DFT results

- CuSb3P6O24 [R3]: DFT (r2SCAN) r.m.s. amplitude of thermal vibration of O along the c-axis at T = 298 K 0.105 Å, root-mean-square displacement of oxygen perpendicular to the c axis at 298 K 0.097 Å
- BeLiKF4 [P6_3]: DFT (r2SCAN) average on-site force constant of K 34 N/m, average on-site force constant of Li 97 N/m, average on-site force constant of Be 314 N/m, average on-site force constant of F 136 N/m
- Li2Ta4O11 [R-3c], electrons: r²SCAN + spin-orbit coupling absolute Seebeck coefficient S(T = 300 K) at doping level N = 1e+18 cm⁻³ -649 μV K⁻¹, absolute Seebeck coefficient S(T = 300 K) at doping level N = 1e+19 cm⁻³ -451 μV K⁻¹, absolute Seebeck coefficient S(T = 300 K) at doping level N = 1e+20 cm⁻³ -257 μV K⁻¹, absolute Seebeck coefficient S(T = 300 K) at doping level N = 1e+21 cm⁻³ -80 μV K⁻¹
- Y3Mn2Sb3O14 [R-3m]: r²SCAN+U and HSE06 (remark: has imaginary modes) ε_inf 3.85, refractive index n 1.96, birefringence 0.004, sub-gap reflectivity R 0.105, clamped-ion polarisability 31.7 Å³ per formula unit, largest ωLO among the polar modes 781 1/cm
- strontium molybdate(IV) [P4/mmm]: r²SCAN+U net magnetic moment μ 0.00 Bohr magnetons per atom
- TiHfS6 [Pm]: r²SCAN+rVV10 and r²SCAN (remark: signs depend on the cell's orientation) piezoelectric constant e11 0.02 C/m², piezoelectric constant e12 0.00 C/m², piezoelectric constant e13 0.01 C/m², piezoelectric constant e15 0.00 C/m², piezoelectric constant e24 0.05 C/m², piezoelectric constant e26 0.01 C/m²
- InAuSe2 [P4_2/m]: r²SCAN+rVV10 Au RMS displacement per axis at 298 K 0.178 Å, In RMS displacement per axis at 298 K 0.193 Å, Se RMS displacement per axis at 298 K 0.181 Å
- MnFeP2O8 [Pmn2_1]: hybrid DFT (HSE06) ε_inf 3.55, refractive index n 1.89, birefringence 0.110, sub-gap reflectivity R 0.094, clamped-ion polarisability 15.2 Å³ per formula unit